Crystal & Space group & Case & Functional & Remark & Work function [eV] \\
\hline
Ir2 Mg6 Rh1 & - & thin film exposing the (0001) face, film thickness ~8 Å, plane indexed on the ordered lattice, Ag replacing the outermost Mg atoms & BLYP & - & 3.93 \\
tetragonal Cd1 Zr1(100) slab & P4/nmm & 9.2-Å-thick slab & HISS & - & 3.40 \\
tetragonal ordered In$_{0.6}$Ga$_{0.4}$Te(001) slab & I4/mmm & 15.0-Å-thick slab & HSE06 & - & 4.62 \\
Pt5 Ta1 & - & thin film exposing the (110) face, approx. thickness: 14 Å, orientation: {311} (parent cubic basis), substitution: Ni for outermost Pt & HISS & - & 4.92 \\
hexagonal Au3 Rh2 Y3(10$\bar{1}$0) slab & P$\bar{6}$2m & 6.2-Å-thick slab & PBEsol & - & 3.52 \\
HfTi3C2N2 & P4mm & (110) surface, 10.9 Å film & MS1 & - & 3.08 \\
hexagonal Pd1 Si1 Ti1(10$\bar{1}$0) slab & P$\bar{6}$2m & 3.7-Å-thick slab & MS-B86bl & - & 4.25 \\
tetragonal Cu2 Ga1 La2(101) slab & P4/mbm & 5.2-Å-thick slab & r2SCAN+D4 & - & 2.52 \\
trigonal Ga2 Ge1 Mn2(10$\bar{1}$0) slab & P$\bar{3}$m1 & 7.1-Å-thick slab & HSE06 & doubtful & 4.27 \\
trigonal Ag1 Ba2(10$\bar{1}$0) slab & P$\bar{3}$m1 & 8.2-Å-thick slab & r²SCAN & - & 2.26 \\
rhombohedral Ba1 Pb3(0001) slab & R$\bar{3}$m & 5.7-Å-thick slab & LDA & - & 2.99 \\
hexagonal Ca1 Cu1 Sn1(10$\bar{1}$0) slab & P$\bar{6}$2m & 12.7-Å-thick slab & PBEsol & - & 3.06 \\